First-principles data

formula, space group, system, theory, remark, result
AgIn2, Fm-3m, "neutral Ag vacancy, 24-atom cell", SOGGA, doubtful, DOS within ~0.4 eV of E_F 0.372 states/eV per atom
Sn2Pt3S2Se8, P3m1, "neutral Sn-on-Se antisite (site 1 of 8), 45-atom cell", LDA, -, DOS within ~0.4 eV of E_F 0.234 states/eV per atom
β-gallium selenide, -, "Ir on the Ga site (Ir_Ga), sublattice concentration 1/16", HSE06+D3(BJ), doubtful, net spin magnetic moment per cell 0.500 μB; largest local spin magnetic moment μ_spin 0.235 μB
calcium nickel oxide CaNi4O8, R-3m, "Te on the Ni site (Te_Ni) (site 1 of 2), sublattice concentration 1/8", PBEsol+DMFT, -, largest persistent d-electron local moment in the paramagnet 1.775 μB; highest instantaneous on-site magnetic moment of the d electrons 1.843 μB